When the ligand transfer F* + Al(CH3)3 → CH3* + AlF(CH3)2, which hands CH3 to a top Sc atom (originally bonded to 5 F; already with 1 CH3 in place of as many F) on ScF3(100) at its fivefold site (1.62 nm² cell) is calculated with r2SCAN+rVV10, the zero-point energy correction to the pre-reaction adsorption energy is 0.05 eV and the ZPVE correction to ΔE_rxn (separated products relative to separated reactants) is 0.02 eV. When the etch step (*N)2ZrF2 + HCl(g) → (*N)ZrClF2 + *NH (HCl breaking the Zr-N back bond; once the site has reacted with 1 HF; Zr in place of the reacting Si atom; the site also has a dative bond to *NH; the site also has a dative bond to *NH2) on (0001) face of beta-Si3N4 carrying 6.0 NH2 and 6.0 NH groups per square nanometer (computational cell spanning 1.50 nm² in the surface plane) is calculated with r2SCAN+rVV10 (remark: a proton is already shared or passed in the adsorbed state), the ZPE correction to E_ads (before reaction) is 0.18 eV. We ran r2SCAN+rVV10 on the reaction Al-O-H* + Sn(NMe2)4 → Al-O-Sn(NMe2)3* + HNMe2 (next cycle's ligand exchange; following O-H* + AlMe3 → O-AlMe2* + CH4 and then O-AlMe2* + H2O → O-AlMe(OH)* + CH4 and then O-AlMe(OH)* + H2O → O-Al(OH)2* + CH4; the grafted Al is bonded to one O and one OH of the surface) on α-cristobalite SiO2(101) with 4.9 single silanols per nm² (1.63 nm² cell) (remark: includes a rearrangement of the surface; the starting surface has a lower form) and found that its ZPE correction to E_ads (before reaction) is 0.04 eV. When the ligand transfer Cl* + Zn(C2H5)2 → C2H5* + ZnCl(C2H5), which hands C2H5 to a top Cu atom (originally bonded to 3 Cl) on CuCl(110) (1.60 nm² cell) is calculated with r2SCAN+rVV10 (remark: the whole slab distorted, so it may not be the real surface), the zero-point energy correction to the pre-reaction adsorption energy is 0.01 eV. When the reaction Al(CH3)3(g) → Al(CH3)2* + CH3* (dissociative adsorption; the two halves go to neighbouring atoms of two dimers in one row) at whichever two nearby dimer atoms give the lowest path (bare Si and bare Si) on bare Si(001)-2×1 (calculated in a cell of 2.36 square nanometers) is calculated with r2SCAN+rVV10, the ZPE correction to E_ads (before reaction) is 0.01 eV. We ran r2SCAN+rVV10 on the ligand transfer F* + SiI4 → I* + SiFI3, which hands I to a top La atom (originally bonded to 9 F) on LaF3(0001) (1.33 nm² cell) and found that its zero-point energy correction to the pre-reaction adsorption energy is 0.01 eV. When the etch step *Sn + *OH + HBr(g) → *Sn-Br + H2O(g) (HBr turning OH into H2O) on hydroxylated rutile SnO2(110), with 4.7 terminal OH and 4.7 bridging OH per nm² (computational cell spanning 1.29 nm² in the surface plane) is calculated with r2SCAN+rVV10 (remark: sensitive to the slab's thickness), the ZPE correction to E_ads (before reaction) is 0.04 eV and the ΔE_ZPE (separated reactants → separated products) is 0.05 eV. When the ligand transfer F* + SiCl4 → Cl* + SiFCl3, which hands Cl to a top Li atom (originally bonded to 5 F) on LiF(100) (simulation cell with a 1.18 nm² cross-section parallel to the surface) is calculated with r2SCAN+rVV10, the zero-point energy correction to the pre-reaction adsorption energy is 0.01 eV and the ZPVE correction to ΔE_rxn (separated products relative to separated reactants) is 0.01 eV. We ran r2SCAN+rVV10 on the reaction O-Ti(NEtMe)3* + H2O → O-Ti(NEtMe)2(OH)* + HNEtMe (co-reactant's ligand exchange; following O-H* + Ti(NEtMe)4 → O-Ti(NEtMe)3* + HNEtMe; the grafted Ti is bonded to one O of the surface) on OH-terminated anatase TiO2(001) with 4.7 terminal OH groups per nm² (cell cross-section 1.28 nm² parallel to the surface) (remark: the starting surface has a lower form) and found that its ΔZPE_ads before reaction is 0.13 eV and its ZPE(separated products) − ZPE(separated reactants) is 0.10 eV. When the reaction Cu(acac)2 → Cu(acac)* + acac* (dissociative adsorption) on unpassivated Pt(111) surface (cell cross-section 1.07 nm² parallel to the surface) is calculated with r2SCAN+rVV10 (remark: its electronic state is in doubt), the ΔZPE_ads before reaction is -0.02 eV. We ran r2SCAN+rVV10 on the reaction SiH(NMe2)3 → SiH(NMe2)2* + NMe2* (dissociative adsorption) on bare monoclinic HfO2(-111) (cell cross-section 1.31 nm² parallel to the surface) and found that its ΔZPE_ads before reaction is -0.01 eV and its ZPE correction to the reaction energy, separated reactants → product is 0.01 eV. When the etch step HCl(g) → Cl (on 1 In) + H (on 1 O) (HCl splitting its H-Cl bond, starting over In and O) on F-covered bixbyite In2O3(111) with 10.1 F atoms per nm² (simulation cell with a 1.78 nm² cross-section parallel to the surface) is calculated with r2SCAN+rVV10 (remark: the surface has many forms, and lower ones may exist), the zero-point energy correction to the pre-reaction adsorption energy is 0.05 eV and the ZPE correction to the reaction energy (separated reactants → product) is 0.14 eV. When the reaction S-H* + Ti(NMe2)4 → S-Ti(NMe2)3* + HNMe2 (first ligand exchange) on sphalerite-type ZnS(110) carrying one H2S per surface Zn atom, one in three dissociated to SH and H (cell cross-section 1.22 nm² parallel to the surface) is calculated with r2SCAN+rVV10 (remark: the reference surface relaxed to a lower form), the ΔZPE_ads before reaction is -0.01 eV and the ZPE(separated products) − ZPE(separated reactants) is 0.12 eV. When the etch step *AlCl + Cl2(g) → *AlCl-Cl + Cl (on 1 Al), where Cl is shared with Al (Cl2 splitting its Cl-Cl bond; once the site has reacted with 1 Cl2) on clean AlN(10-10) (computational cell spanning 0.93 nm² in the surface plane) is calculated with r2SCAN+rVV10, the ZPE correction to E_ads (before reaction) is 0.03 eV. We ran r2SCAN+rVV10 on the etch step *Ru + *OH + HF(g) → *Ru-F + H2O(g) (HF turning OH into H2O; once the site has reacted with 1 HF) on pristine RuO2(110) surface (simulation cell with a 1.18 nm² cross-section parallel to the surface) (remark: r2SCAN+rVV10's magnetism here may be an artefact) and found that its zero-point energy correction to the pre-reaction adsorption energy is 0.08 eV and its ZPVE correction to ΔE_rxn (separated products relative to separated reactants) is -0.02 eV. We ran r2SCAN+rVV10 on the etch step CH3Cl(g) → CH3 (on 3 Ti) + Cl (on 3 Ti) (CH3Cl breaking its C-Cl bond) on bare TiN(111), ending in Ti (0.93 nm² cell) (remark: its electronic state is in doubt; r2SCAN+rVV10's magnetism here may be an artefact) and found that its zero-point energy correction to the pre-reaction adsorption energy is 0.02 eV and its ZPE correction to the reaction energy (separated reactants → product) is -0.06 eV.